We ran r²SCAN+rVV10 on rescaled rev-vdW-DF2 geometries on a layer of atomic O on the Si-terminated Mo3Si(110) surface (4.4 O atoms/nm²) (remark: the same calculation in rev-vdW-DF2 missed its lab check on pure metals) and found that its mean adsorption energy per O atom (O taken from gaseous H2O minus H2, negative if exothermic) is -0.83 eV. When a layer of atomic O on the Si-terminated IrSi(011) surface (axes b < a < c, 5.1 O atoms/nm²) is calculated with BEEF-vdW on rescaled rev-vdW-DF2 geometries (remark: the same calculation in rev-vdW-DF2 missed its lab check on pure metals; the layer reconstructs the surface, and other reconstructions may be lower; metastable, as a structure with a displaced host atom lies lower), the mean adsorption energy per O atom (O taken from gaseous H2O minus H2, negative if exothermic) is -0.11 eV. When a layer of atomic O on the Al/Ir-terminated IrAl(110) surface (5.9 O atoms/nm²) is calculated with rev-vdW-DF2 (remark: this method missed its lab check on pure metals), the mean adsorption energy per O atom (O taken from gaseous H2O minus H2, negative if exothermic) is -0.63 eV. We ran r²SCAN+rVV10 on rescaled rev-vdW-DF2 geometries on a layer of atomic O on the Al/Sc-terminated Al3Sc(111) surface (10.3 O atoms/nm²) (remark: the same calculation in rev-vdW-DF2 missed its lab check on pure metals; the layer reconstructs the surface, and other reconstructions may be lower) and found that its mean adsorption energy per O atom (O taken from gaseous H2O minus H2, negative if exothermic) is -2.42 eV.